Computed values

r2SCAN+rVV10 gives tetragonal BiPtBa₂N [P4/mmm, no. 123] a ⟨q_Bader⟩(Ba) of 1.31 e, a ⟨q_Bader⟩(Pt) of -0.12 e, a ⟨q_Bader⟩(Bi) of -1.31 e and a ⟨q_Bader⟩(N) of -1.18 e.
r2SCAN+U gives AcMo(PO4)2 [P-3] a ⟨q_Bader⟩(Ac) of 2.42 e, a ⟨q_Bader⟩(Mo) of 2.12 e, a ⟨q_Bader⟩(P) of 3.88 e and a ⟨q_Bader⟩(O) of -1.54 e.